Calculations on Ga₃Al₂InN₆ (P31m) with SevenNet-l3i5 (machine-learned potential) yield an average volume per atom of 12 Å³/atom.